crystal  space group  system  theory  result
CsCl-type AlRu  -  Sc-for-Al substitution, 3.7% Sc  DFT-PBEsol  lattice parameter along the a axis 2.984 Å; average distance from the impurity site to the 8 nearest atoms 2.657 Å; volume change per atom 0.749 %
Heusler MnCo2Si  -  Fe-for-Co substitution, 6.25% Fe  DFT (LDA)  DOS within ~0.4 eV of EF 0.545 states/eV per atom; spin polarization near the Fermi level 29.97 %; net μ_spin per cell 38.94 Bohr magnetons; maximum local spin moment 2.824 Bohr magnetons
Ga2AlNP2(010) surface  Cm  5.5 Å film  DFT-PBE  ionization potential (IP) 5.40 eV
Co3Cu2  C2/m  -  SevenNet-l3i5 (machine-learned potential)  bulk modulus 244 GPa